Calculated properties

- Al3PdCa2 (0001) in P63/mmc, no. 194, top layer Pd, then Ca and, on the other side, top layer Ca, then 3 Al: DFT-r2SCAN mean surface energy 1.22 J/m², mean tensile surface stress averaged over directions 0.8 N/m
- C7H7ClCoN2O4 in C2/c, no. 15: r2SCAN+rVV10 formation energy -0.49 eV per atom
- GaY5S9 (010) in P-1, no. 2, top layer a half layer of S, then S, from the bulk band edges: r2SCAN+rVV10 ionization potential 7.02 eV
- EuCu2Sn2 in C2/m: DFT-r2SCAN states at Fermi level with spin-orbit coupling 0.81 per eV per atom
- Na3SiSe4 in P21/c, no. 14, As(Se) center, 4e (0.48, 0.15, 0.22): r2SCAN+rVV10 with HSE06 band edges unpaired electrons (charge +1) 0.00, unpaired electrons (charge 0) 1, unpaired electrons (charge -1) 0.00
- Mg6Ge2Si (001) in Immm, no. 71, top layer a half layer of Mg2Si, then Mg2Ge: DFT-r2SCAN surface energy 0.85 J/m²
- CaB5O8(OH)·H2O in P21/c, no. 14, Li(Ca) center: r2SCAN+rVV10 with HSE06 band edges (remark: further charges may be stable) emission width at 300 K (electron capture at charge 0) 1.26 eV
- MgSO4 in Cmcm, O and S on each other's sites, charge: 0: DFT-r2SCAN (remark: ends as another defect, in which an exchanged atom lies far from the site that it was given) energy to exchange two nearby atoms 11.45 eV
- BaBPO5 in P3221, no. 154, C(O) center, Wyckoff site 6c, atomic coordinates 0.14, 0.32, 0.96: r2SCAN with HSE06 band edges transition level above valence band (+2/+1) 1.63 eV, transition level below conduction band (+2/+1) 5.90 eV, transition level above valence band (-1/-2) 4.93 eV, transition level below conduction band (-1/-2) 2.60 eV
- Pb4O8BP in P21/c, no. 14, S(O) center, 4e (0.21, 0.72, 0.16): r2SCAN with HSE06 band edges (remark: further charges may be stable) transition level above valence band (+4/+2) 0.73 eV, transition level below conduction band (+4/+2) 3.19 eV, transition level above valence band (+2/0) 0.86 eV, transition level below conduction band (+2/0) 3.06 eV
- ZnYAsO in P4/nmm, no. 129, Al(Zn) center, at the allowed chemical potentials that minimize its formation energy: r2SCAN with HSE06 band edges (remark: further charges may be stable) formation energy with Fermi level at valence band top (charge +1) 0.91 eV, formation energy with Fermi level at valence band top (charge -1) 4.29 eV
- ordered Hf0.5Zr0.5O2 in Pc, no. 7, (Sc(Hf)–Si(Hf)) defect complex, ordered mixed crystal: PBE0 (remark: some electrons of Sc_Hf–Si_Hf(-2) may be the host's own) binding energy (positive if they attract) (Sc_Hf(-1) + Si_Hf(-1) → Sc_Hf–Si_Hf(-2)) 0.05 eV
- CuCsS4 in P212121, no. 19, V(S) center, position 4a, x/a = 0.18, y/b = 0.9, z/c = 0.1: DFT-HSE06 transition level above valence band (+1/0) 0.12 eV, transition level below conduction band (+1/0) 2.72 eV, transition level above valence band (0/-1) 1.99 eV, transition level below conduction band (0/-1) 0.85 eV, transition level above valence band (-1/-2) 2.16 eV, transition level below conduction band (-1/-2) 0.68 eV
- Au3SnP7 in P21/m, P vacancy, site 2e at 0.26 0.25 0.71: r2SCAN with HSE06 band edges (remark: further charges may be stable) unpaired electrons (charge 0) 1, unpaired electrons (charge -1) 0.00, unpaired electrons (charge -2) 1, unpaired electrons (charge -3) 0.00
- diopside (MgCaSi2O6) in C2/c, no. 15, N(O) center, 8f site, fractional coordinates 0.15, 0.02, 0.0: DD-RSH-CAM transition level above valence band (+3/+2) 1.46 eV, transition level below conduction band (+3/+2) 7.78 eV, transition level above valence band (0/-1) 3.78 eV, transition level below conduction band (0/-1) 5.46 eV
- m-HfO2, (C(O)–W(Hf)) defect complex: DFT-HSE06 (remark: some electrons of C_O–W_Hf(-4) may be the host's own; C_O–W_Hf can rearrange into a lower defect) net spin moment (charge -4) 0 μB
- InGa2Sb3 in Cc, In vacancy: DFT-HSE06 (remark: further charges may be stable) transition level above valence band (+1/-3) 0.39 eV, transition level below conduction band (+1/-3) 0.26 eV
- YSi3N5 in P212121, no. 19, N(Si) center, 4a site at x = 0.03, y = 0.66, z = 0.84, growth conditions giving the lowest defect formation energy: r2SCAN with HSE06 band edges (remark: further charges may be stable) formation energy with Fermi level in mid gap 7.11 eV
- V2Fe3Ge2 in R3m, (01-12) surface, ending in 2 V over 2 Fe, from the bulk band edges: DFT-HSE06 ionization potential 4.20 eV
- Ga0.108Al0.892P in F-43m, no. 216, random substitutional alloy: DFT-r2SCAN formation energy -0.72 eV per atom
- GaAuMg2La (101) in I4mm, no. 107, top layer La, then Mg: DFT-r2SCAN work function 2.52 eV
- ordered WSe0.5S1.5 in P-6m2, no. 187, V(S)^0 center, 2g site at (0, 0, 0.31), under S-rich conditions: r2SCAN+rVV10 formation energy 3.43 eV
- SnCuAg2Se4 (101) in I-4, no. 82, top layer Ag, then Se: r2SCAN+rVV10 work function 5.30 eV
- stannite-type HgCu2SiTe4: r2SCAN+rVV10 nearest neighbours (Si–Te) 2.55 Å, nearest neighbours (Cu–Te) 2.56 Å, nearest neighbours (Hg–Te) 2.83 Å